DFT results

Calculations on the reaction CH2CHCHCH2O* + O* → CH2CHCHCHO* + OH* on Ru(0001) with optB88-vdW//rev-vdW-DF2 (remark: the same calculation in rev-vdW-DF2 missed its lab check) yield an E$_{act}$ vs. separately adsorbed reactants of 1.73 eV.
Calculations on the reaction CH$_3$CHO* + O* → CH$_2$CHO* + OH* on the Mo(110) surface with RPBE//rev-vdW-DF2 yield an E$_{act}$ vs. separately adsorbed reactants of 1.54 eV.